Calculated properties

Zr₃Al₃C₅ (0001)/zinc pyrovanadate (110) interface by r²SCAN+rVV10 (remark: this method failed a lab check: work of separation) -> interface separation energy 2.67 J m-2